Computed values

optB88-vdW//rev-vdW-DF2 run on elementary step AlClF2* + * → AlF2* + Cl* on Al3Ta(110) with Al termination (remark: the same calculation in rev-vdW-DF2 missed its lab check) finished: activation barrier from the adsorbed reactant = 0.77 eV, energy of the transition state relative to the gas-phase reactant = -1.69 eV
rev-vdW-DF2 run on reaction Zn(C2H5)(hfac)* → Zn(hfac)* + C2H5* on Cu(111), hfac: hexafluoroacetylacetonate (remark: this method missed its lab check) finished: activation barrier from the adsorbed reactant = 0.22 eV, energy of the transition state relative to the gas-phase reactant = -0.91 eV
RPBE//rev-vdW-DF2 run on elementary step HCl* → Cl* + H* on the Si-terminated (011) facet of IrSi (indexed in the cell with b < a < c) finished: activation barrier from the adsorbed reactant = 0.23 eV, energy of the transition state relative to the gas-phase reactant = 0.22 eV
optB88-vdW//rev-vdW-DF2 run on scission of surface-bound Mo(CO)6 into surface-bound Mo(CO)5 and CO on Mo(110) predosed with H to 4.6 atoms/nm², 1.75 nm² surface supercell (remark: the same calculation in rev-vdW-DF2 missed its lab check on clean surfaces' barriers) finished: activation barrier from the adsorbed reactant = 0.05 eV, energy of the transition state relative to the gas-phase reactant = -4.36 eV, energy of the transition state less that on the clean surface, both relative to the gas = 0.01 eV